Within DFT-r2SCAN, CaHf2C2N6(01-15) surface (R-3m) is found to have a semilocal ionization energy of 5.30 eV and an electron affinity E_ea calculated with a semilocal XC functional of 2.28 eV.

Within DFT-r2SCAN, ZnNiY2 (Amm2) is found to have a B_0 of 68 GPa.

V2O5 (C2/m) was studied in r²SCAN+D4, where its crystallographic density D_x equals 3.41 g/cm³ and its energy relative to competing phases equals 52 meV/atom. Experimentally, V2O5 (rhombic, Pmmn) has a density of 3.357 g/cm³ (291 K).

Sn5In2Ni9Cs (P-6m2) was studied in r²SCAN+rVV10, where its rigidity modulus equals 30 GPa and its Young's modulus E equals 75 GPa.

Within DFT-HSE06, Ti8Ge16O47Te (P1) is found to have a calculated bandgap of 2.65 eV.

Within the study of doping limits (r²SCAN, against HSE06's band edges), ordered Hf0.5Ti0.5O2 (P2/c) is found to have a p-type dopability limit above the valence band edge of 1.66 eV and an E_CBM − E_pin for n-type doping of 0.23 eV.

PdAlGeIrTe2 (P21/c) was studied in r²SCAN+rVV10, where its formation energy equals -0.47 eV per atom.

Sn3Na2O7 (P-1) was studied in DFT-r2SCAN, where its formation energy equals -1.84 eV per atom.

Within HSE06+D3, ZnCd2MgTe4 (I-4) is found to have a calculated bandgap of 2.27 eV.

Within DD-r²SCANH, SiO2 (C2/m) is found to have an offset of the lowest direct gap above the band gap computed with DD-r²SCANH of 0.00 eV.

WGaK3N4 (Pnna) was studied in DFT-r2SCAN, where its magnetic moment equals 0.00 Bohr magnetons per atom.

rutile GeO2 was studied in DFT-HSE06, where its formation energy equals -1.70 eV per atom. As measured, GeO2 (P42/mnm) has a formation enthalpy of -580 kJ/mol, or -2 eV/atom (tetragonal, 298 K).

Within DFT-r2SCAN, the (001) surface of HfTiSiN4 (P4122) is found to have a vacuum work function of 4.86 eV.

Sn2Ac2O7 (Fd-3m) was studied in G0W0 with spin-orbit coupling, where its calculated bandgap equals 4.27 eV.

Within r²SCAN+U+rVV10, (H3O)PbFe5(HSO4)6(SO4)6 (P1) is found to have a crystallographic density D_x of 3.03 g/cm³ and an energy relative to competing phases of 16 meV/atom.

Within DFT-HSE06, CuAu-ordered In0.5Al0.5As (P-4m2) is found to have a calculated bandgap of 1.47 eV.

Ta4ReN3 (Amm2) was studied in DFT-r2SCAN, where its volume equals 12.2 Å³ per atom.

Ta7Cu3O19 (P63/m) was studied in DFT-HSE06, where its calculated minimum direct energy gap equals 2.69 eV, its crystallographic density D_x equals 8.62 g/cm³ and its energy relative to competing phases equals 15 meV/atom.

SnLa3N (R-3m) was studied in DFT-PBEsol, where its volume equals 25.6 Å³ per atom.

MgAc2SiN4 (P21/m) was studied in r²SCAN+rVV10, where its calculated bandgap equals 1.19 eV.

Within DFT-r2SCAN, a neutral O vacancy in Zn3(BO3)2 (Pnnm) (O-rich) is found to have a defect formation enthalpy ΔH_f of 5.68 eV.

MnFeVSb2P6O24 (R3) was studied in r²SCAN+U, where its energy relative to competing phases equals 22 meV/atom.

Within DFT-r2SCAN, KMg2V4Si8O24 (P2) is found to have a volume of 12.3 Å³ per atom.

Within DFT-r2SCAN, In2OsZrHf (I4mm) is found to have a calculated bandgap of 0.00 eV.